Calculated properties

triclinic Hg1 Pb3 Se4 [P1] by PET-OMAD-S (machine-learned potential) -> volume 27.8 Å³/atom
monoclinic Re1 S2 Se1 Sn1 Te1 [Cm], biaxially strained by +3% in the (010) plane by PBEsol -> density of states within about 0.4 eV of the Fermi level 0.425 states/eV per atom, energy relative to the unstrained cell 9.833 meV/atom, mean in-plane stress, positive in tension 2.123 GPa
Zn2InSb2 [I4/mmm] by r²SCAN -> lattice constant a 4.041 Å, lattice constant c 15.51 Å, density 6.412 g/cm³, mean distance to the nearest neighbour 2.883 Å
tetragonal manganese selenogallate [I-4] by WC -> magnetic moment 0.71 μB/atom
triclinic ordered Zn0.5Cd0.5Sb4 [P-1] by HSE06 (remark: doubtful: it includes the strain energy of another functional's geometry) -> formation energy 0.05 eV/atom
trigonal As2 Ga2 In1 Sb1 [P3m1] by GAM (remark: doubtful: differences from other cells or methods may come from unequal k-meshes, smearings or other settings) -> bulk modulus 41 GPa
monoclinic B1 C1 Ni2 [Cc] by r²SCAN -> theoretical band gap 0.00 eV
rhombohedral Cd1 Pb2 Se4 Sn1 [R3m] by r²SCAN -> formation energy -0.59 eV/atom
NaLi2InF6 [R3] by SevenNet-0 (machine-learned potential) -> formation energy -2.73 eV/atom
triclinic C8H20Cu2I2N4S4 [P-1], P = 2 GPa by rVV10 (remark: doubtful) -> electron effective mass 4.63 m_e
hexagonal Co1 Fe3 Mo2 [P6_3/mmc] by MACE-MPA-0 (machine-learned potential) -> elastic constant C44 78.47 GPa, Poisson's ratio (Hill average) 0.301, longitudinal speed of sound in a polycrystal 5.866 km/s, transverse speed of sound in a polycrystal 3.132 km/s, elastic Debye temperature 451.9 K
hexagonal Ga1 Ni1 Sc1 [P-62m], -3% uniaxial strain parallel to [1-100] by PBEsol -> volume 15.0 Å³/atom
tetragonal Al1 Co3 Pb2 [I4/mmm] by PBEsol -> density of states within about 0.4 eV of the Fermi level 0.717 states/eV per atom, spin polarisation near the Fermi level -27.00 %, largest spin moment on one atom 0.746 μB
PtO2, sheet by LDA -> electron effective mass 1.37 m_e
tetragonal Ga2 Sb1 Y1 [P4/mmm] by HSE06 -> density of states within about 0.2 eV of the Fermi level 0.273 states/eV per atom
rhombohedral S8 Zr5 [R-3m] by WC -> density of states within about 0.4 eV of the Fermi level 0.377 states/eV per atom